Computed values

Calculations on a Pb_{Zr} center in monoclinic ZrO2 (P21/c) (charge +1, spin 1/2, about C1 symmetry, nucleus: Zr with 7 O at 2.08 to 2.23 Å, 2.08 Å from the atom with the most spin) with HSE06 yield a quadrupole interaction constant eQV_zz/h for zirconium-91 of -34.7 MHz, a η of 0.72, a local spin population from Voronoi analysis of -0.020 electrons, a s contribution to the site's PAW-sphere spin magnetisation of -0.003 electrons, an integrated p spin density inside the atomic PAW sphere of -0.001 electrons and a d-orbital spin population in the atom's PAW sphere of -0.015 electrons.